With r2SCAN+rVV10, we obtain for hydroxylated α-Al2O3(1-102), with 4.1 terminal OH and 4.1 bridging OH per nm², after replacing 8.2 OH per nm² by Br (1.22 nm² slab cell) (remark: a rebuilt layer, which a real surface needn't reach; the starting surface has a lower form) a mean Bader charge before modification of surface Al bonded to 1 Br of the added atoms of 2.59 e, a mean net atomic charge (Bader) after modification, surface Al with 1 added Br neighbours of 2.56 e and a dbb(Al–O), mean over intact back bonds, before modification, surface Al bonded to 1 added Br of 1.915 Å.

Calculations on surface-hydroxylated hexagonal La2O3(0001) with a rearranged, OH-bearing structure, after adsorption of 3.3 × 10¹⁴ HCl molecules/cm² (1.20 nm² slab cell) with r2SCAN+rVV10 (remark: a rebuilt layer, which a real surface needn't reach) yield a mean Bader charge before modification of surface La bonded to 1 Cl of the added atoms of 2.15 e, a mean net atomic charge (Bader) after modification, surface La with 1 added Cl neighbours of 2.14 e, a dbb(La–O), mean over intact back bonds, before modification, surface La bonded to 1 added Cl of 2.533 Å and a mean bond distance from surface La carrying 1 added Cl to its back-bonded O neighbors, intact bonds, after modification of 2.536 Å.

Calculations on diamond(111), with one H on each top C atom, after replacing 9.1 H per nm² by Cl (0.88 nm² cell) with r2SCAN+rVV10 yield a mean Bader charge before modification of surface C bonded to 1 Cl of the added atoms of 0.02 e, a mean net atomic charge (Bader) after modification, surface C with 1 added Cl neighbours of 0.10 e, a mean C–C back-bond length before modification, for back bonds that stay intact, surface C bonded to 1 of the added Cl of 1.532 Å and an average length of the unbroken C–C back bonds after surface modification, for surface C atoms with 1 added Cl attached of 1.538 Å.

Calculations on Si(110), with one H on each top Si atom, after adsorbing 9.6 H per nm² (1.25 nm² cell) with r2SCAN+rVV10 (remark: a rebuilt layer, which a real surface needn't reach) yield a mean net Bader charge before modification, lifted surface Si atoms bonded to 2 added H atoms of 0.67 e.

With r2SCAN+rVV10, we obtain for GaN(10-10) (one NH2 per top Ga, one H per top N) after HCl adsorption of 4.1 nm⁻² (0.99 nm² slab cell) a mean Bader charge before modification of surface N bonded to 1 H of the added atoms of -1.31 e and a mean net atomic charge (Bader) after modification, surface N with 1 added H neighbours of -1.29 e.

Calculations on initially bare Al(100), after adsorbing 12.6 N per nm² (1.27 nm² cell) with r2SCAN+rVV10 (remark: a rebuilt layer, which a real surface needn't reach) yield a mean net Bader charge before modification, lifted surface Al atoms bonded to 3 added N atoms of 0.00 e, a Bader charge after modification (mean), lifted surface Al bonded to 3 added N of 2.45 e, an avg. d(Al–Al) of intact backbonds before modification (lifted surface Al bound to 3 added N) of 2.820 Å and a ⟨d_Al–Al⟩ of intact back bonds on the modified surface (lifted surface Al bearing 3 added N) of 3.163 Å.

Calculations on initially bare tetragonal SrTiO3(001), SrO-ended, after replacing 9.9 O per nm² by S (1.21 nm² cell) with r2SCAN+rVV10 (remark: the slab may be too thin; this coverage is unstable against its neighbours, or a lower structure was missed) yield a mean Bader charge before modification of surface Sr bonded to 2 S of the added atoms of 1.63 e, a mean net atomic charge (Bader) after modification, surface Sr with 2 added S neighbours of 1.60 e, a dbb(Sr–O), mean over intact back bonds, before modification, surface Sr bonded to 2 added S of 2.724 Å and a mean bond distance from surface Sr carrying 2 added S to its back-bonded O neighbors, intact bonds, after modification of 2.833 Å.

Calculations on H-terminated 4H-SiC(000-1) (one H per top C atom) after adsorption of 2.0 H per nm² (0.98 nm² slab cell) with r2SCAN+rVV10 (remark: a rebuilt layer, which a real surface needn't reach; on the hexagonally stacked one of this polytype's two terraces) yield a mean Bader charge before modification of surface Si bonded to 1 H of the added atoms of 2.91 e, a mean net atomic charge (Bader) after modification, surface Si with 1 added H neighbours of 2.85 e, a dbb(Si–C), mean over intact back bonds, before modification, surface Si bonded to 1 added H of 1.873 Å and a mean bond distance from surface Si carrying 1 added H to its back-bonded C neighbors, intact bonds, after modification of 1.897 Å.

With r2SCAN+rVV10, we obtain for a rearranged form of bare β-Si3N4(0001), after adsorbing 1.3 HF per nm² (1.50 nm² cell) a mean Bader charge before modification of surface Si bonded to 1 F of the added atoms of 3.05 e, a mean net atomic charge (Bader) after modification, surface Si with 1 added F neighbours of 3.24 e, a dbb(Si–N), mean over intact back bonds, before modification, surface Si bonded to 1 added F of 1.696 Å and a mean bond distance from surface Si carrying 1 added F to its back-bonded N neighbors, intact bonds, after modification of 1.759 Å.

With r2SCAN+rVV10, we obtain for Ge(110), with one H on each top Ge atom, after adsorbing 17.7 O per nm² (1.36 nm² cell) (remark: a rebuilt layer, which a real surface needn't reach) a mean Bader charge before modification of surface Ge bonded to 4 O of the added atoms of 0.31 e, a mean net atomic charge (Bader) after modification, surface Ge with 4 added O neighbours of 1.86 e, a mean Ge–Ge back-bond length before modification, for back bonds that stay intact, surface Ge bonded to 4 of the added O of 2.435 Å and an average length of the unbroken Ge–Ge back bonds after surface modification, for surface Ge atoms with 4 added O attached of 2.418 Å.